crystal & case & functional & remark & bond length averaged over surface fluorine atoms attached to 1 cation [Å] & mean net atomic charge from Bader analysis for surface fluorine bound to 1 cation [e] & mean cation–O bond length for 2-coordinate O at the surface [Å] & avg. Bader charge of surface O (CN = 2) [e] & mean cation–O bond length for 3-coordinate O at the surface [Å] & avg. Bader charge of surface O (CN = 3) [e] \\
\hline
free-standing Hf$_{0.5}$Zr$_{0.5}$O$_{2}$ slab (parent phase: non-polar orthorhombic Pbcn, orientation: (100), cation layers: 6) & indices in the a, b, c = 4.9, 5.7, 5.2 Å setting, Hf/Zr alternating plane by plane, after adsorption of 1 HF per side per 30 Å² cell & r2SCAN+rVV10 & not checked against measurements & 1.96 & -0.75 & 1.96 & -1.20 & 2.11 & -1.34 \\